Computed values

HLE17 run on CdAs2 (I4122, tetragonal), ε_biax = +0.8% in the (100) plane (remark: doubtful) finished: effective mass of electrons = 0.11 m_0; vs lab value: unstrained CdAs2 (I4122): electron mass = 0.2 m_e